DFT results

Q: What does DFT (r2SCAN) give for Ni at the (10-12)[1-210] symmetric tilt grain boundary in hcp Ru (substituting for Ru 1.3 Å from the boundary plane, one solute atom per 0.69 nm²) (remark: this method missed its lab check)?
A: The segregation energy relative to a substitutional site in bulk Ru (negative = favorable segregation) is -0.16 eV.

Q: What does DFT (r2SCAN) give for W at the coincidence-site-lattice interface Ru(0001)/β-Si3N4(0001) (solute at an Ru site, 0.9 Å from the interface plane, 1.58 nm² of interface per solute atom, matching 25:3 surface unit cells, rotated 30°, Si3N4 at 2.6% and 2.6% strain) (remark: not checked against measurements; an idealized interface, with no sites tried inside the Si3N4)?
A: The segregation energy relative to a substitutional site in bulk Ru (negative = favorable segregation) is -0.43 eV.